Calculated properties

We ran r²SCAN+D3(BJ)-ATM on tetragonal As1 Cd1 Pt5 (P4/mmm) (on the lattice of CdPt5P) and found that its calculated band gap is 0.00 eV.

When rhombohedral B4 N1 P1 Sb2 (R3m) is calculated with r2SCAN, the calculated band gap is 0.00 eV.